TiAuInGa (Pmmm) was studied in RPA@r2SCAN, where its ΔE_mix vs. P4/mmm TiAuIn2 and P4/mmm TiAuGa2 equals 23.40 meV atom⁻¹. Within LDA, ordered TiAuIn0.5Ga1.5 (Fmmm, no. 69) (remark: doubtful: it includes the strain energy of another functional's geometry) is found to have a ΔE_mix vs. P4/mmm TiAuIn2 and P4/mmm TiAuGa2 of 27.50 meV atom⁻¹.